Simulation summary

We ran r2SCAN+rVV10 on a 2-atom ruthenium nucleus on the clean GaAs(110) surface (putative ground state, reactive adsorption included) (remark: an atom lies within the surface; it reacts with the surface, and a lower structure may well be missing) and found that its net Bader charge on the cluster is -0.44 e and its adhesion energy against the free cluster frozen in this shape (positive if bound) is 8.62 eV.